Simulation summary

| compound | symmetry | case | theory | remark | surface energy [J/m2] |
|---|---|---|---|---|---|
| rhombohedral Sc2In3N5 | R3m | (11-20) slab, d_slab = 7.0 Å | HISS | doubtful: it includes the strain energy of another functional's geometry | 1.66 |
| orthorhombic Ag2GeS3 | Imm2 | (010) slab, d_slab = 11.6 Å | BEEF-vdW | doubtful: it includes the strain energy of another functional's geometry | 0.25 |
| cubic La6NiSn2 | Fm-3m | (111) slab, d_slab = 11.7 Å | GGA-PBEsol | - | 0.75 |
| UAg2Tl2Se4 | C2/m | (010) surface, 8.3 Å film | LDA | doubtful: it includes the strain energy of another functional's geometry | 0.63 |
| monoclinic KLiMgO2 | C2/m | (100) slab, d_slab = 9.3 Å | HSE | - | 0.74 |
| monoclinic Ba2Sr6Ca | C2/m | (100) slab, d_slab = 12.6 Å | PET-OMat-S (machine-learned potential) | - | 0.32 |
| cubic LaYCu2 | Fm-3m | (110) slab, d_slab = 7.5 Å | r²SCAN | - | 1.00 |
| tetragonal FeSn4 | P4/mcc | (101) slab, d_slab = 4.2 Å | r²SCAN | doubtful: it includes the strain energy of another functional's geometry | 0.41 |
| orthorhombic CaPb4S5 | Immm | (100) slab, d_slab = 8.3 Å | HSE | doubtful: it includes the strain energy of another functional's geometry | 0.36 |
| IrRhNi2Al4 | R-3m | (11-20) surface, 6.2 Å film | HSE | doubtful: it includes the strain energy of another functional's geometry | 1.66 |
| Sc2TaNbGe2 | P-4m2 | (001) surface, 22.1 Å film | r²SCAN | - | 1.09 |
| hexagonal ScAuIn | P-6m2 | (11-20) slab, d_slab = 7.0 Å | HISS | doubtful: it includes the strain energy of another functional's geometry | 1.30 |
| tetragonal MgTiCuIn | P4mm | (110) slab, d_slab = 10.7 Å | BLYP | doubtful: it includes the strain energy of another functional's geometry | 0.63 |
| tetragonal V2Mo | I4/mmm | (110) slab, d_slab = 12.8 Å | r²SCAN | - | 2.72 |
| trigonal Zr3NbAl2C2 | P3m1 | (11-20) slab, d_slab = 4.8 Å | PET-OMAD-S (machine-learned potential) | - | 2.27 |
| monoclinic Sc2InGa2N5 | C2/m | (001) slab, d_slab = 9.9 Å | r²SCAN | - | 1.96 |
| hexagonal BaRh2In | P63/mmc | (10-10) slab, d_slab = 12.0 Å | r2SCAN+D3(BJ)-ATM | - | 1.37 |
| Mg3Zn3S5Se | Cm | (010) surface, 11.8 Å film | HSE | - | 0.54 |
| monoclinic VTaO4 | P21/c | (010) slab, d_slab = 7.0 Å | LDA | - | 1.63 |
| orthorhombic SnGeTe3 | Ima2 | (010) slab, d_slab = 12.6 Å | MACE-MPA-0 (machine-learned potential) | - | 0.07 |
| URh2Ge2 | P4/nmm | (100) surface, 8.3 Å film | PET-OMat-S (machine-learned potential) | not the ground state | 1.18 |
| orthorhombic TaWMo4 | Cmmm | (100) slab, d_slab = 4.5 Å | EAM (force field) | - | 2.25 |
| orthorhombic WMo | Amm2 | (010) slab, d_slab = 6.7 Å | HSE | doubtful: it includes the strain energy of another functional's geometry | 3.63 |
| orthorhombic VPd5 | Cmmm | (100) slab, d_slab = 7.7 Å | HSE | doubtful: it includes the strain energy of another functional's geometry | 1.57 |